Na-Bi compound Na₃Bi, thin film exposing the (101̄0) face, thickness: approx. 9 Å by DFT (PBEsol) => work function 3.11 eV
orthorhombic MgAlB₄ (magnesium aluminum boride) [Immm], (100) surface, 7.6-Å-thick slab by DFT (PBEsol) => work function 4.72 eV
TaSe2, neutral Ta vacancy in a sheet, 36-atom cell by DFT (PBEsol) => work function 5.49 eV
orthorhombic HfNb₃N₄ (hafnium niobium nitride) [Imm2], (100) surface, 7.5-Å-thick slab by r2SCAN meta-GGA => work function 4.01 eV
tetragonal SrAu₂As₂ (strontium gold arsenide) [P4/nmm], (100) surface, 4.5-Å-thick slab by revPBE+D3(BJ) => work function 3.75 eV
monoclinic VCo₂NiSi₂ (vanadium cobalt nickel silicide) [P2₁/m], (010) surface, 7.1-Å-thick slab by DFT (PBE) => work function 4.54 eV
tetragonal Si₃C₂Ge(100) slab [I4̄m2], 4.9-Å-thick slab by PBE+D3(BJ) => work function 5.05 eV
orthorhombic Co-Pt-Ni compound CoPt₂Ni(110) slab [Pmmm], 8.7-Å-thick slab by DFT (PBE) => work function 5.25 eV
PtNiGeSi, thin film exposing the (010) face, t ≈ 12 Å, outermost Pt atoms replaced with Ir by DFT (PBE) => work function 4.76 eV
monoclinic TiTaGe₂Si₂(100) slab [C2], 6.5-Å-thick slab by DFT (PBEsol) => work function 4.40 eV
B2 CoAl(110) slab, 12.0-Å-thick slab by r2SCAN meta-GGA => work function 4.94 eV
CoFe, (11-20) film, about 9 Å thick, with Mn for the outermost Fe by r²SCAN+rVV10 (remark: doubtful: the cells may differ in a second way, such as a distortion that only some of them made, so their differences needn't come from the stated change) => work function 3.90 eV
tetragonal RuO₂ (ruthenium oxide) [P4₂/mnm], (001) surface, 6.2-Å-thick slab by DFT-LDA => work function 4.91 eV; vs experimental value: RuO2 (P42/mnm): work function = 5.1 eV
InGaSSe, arsenic replacing selenium in a sheet, substitution level 1/9 by DFT (PBE) (remark: doubtful) => work function 5.74 eV
hcp La(101̄0) slab, 15.9-Å-thick slab by DFT-LDA (remark: doubtful: the k-mesh, or the interpolation on it, may be too coarse) => work function 3.19 eV; vs experimental value: La (α, hexagonal, P63/mmc): work function = 3.5 eV
orthorhombic ZrTe₅ (zirconium telluride) [Cmcm], 2D form, number of layers: 1 by DFT-LDA (remark: doubtful) => work function 4.69 eV
δ-TiN(001) slab, 14.7-Å-thick slab by vdW-DF-C09 => work function 2.88 eV; vs experimental value: TiN (Fm-3m): work function = 3.74 eV (approximate value)
orthorhombic Ba₂CuO₃ (barium copper oxide) [Immm], (010) surface, 4.1-Å-thick slab by DFT (PBEsol) => work function 2.96 eV
MnP-type ZrTe [Pnma], (100) surface, 11.1 Å film by DFT (PBE) => work function 4.56 eV
Pt-Zn-Al compound PtZnAl₄, thin film exposing the (100) face, t ≈ 9 Å, outermost Al atoms replaced with Tl by RPBE => work function 3.79 eV
hexagonal Mo₃InTe₃ (molybdenum indium telluride) [P6₃/m], (0001) surface, 11.5-Å-thick slab by DFT (PBEsol) => work function 4.63 eV
VMnB2 [Amm2], (010) surface, 6.0 Å film by DFT (PBEsol) => work function 4.63 eV
TaMo, (010) film, about 9 Å thick ({110} on the underlying cubic axes) by DFT (PBE) => work function 4.65 eV
rhombohedral InGaSe₃ (indium gallium selenide) [R3m], 2D form, 3 ML by DFT-LDA (remark: doubtful) => work function 6.25 eV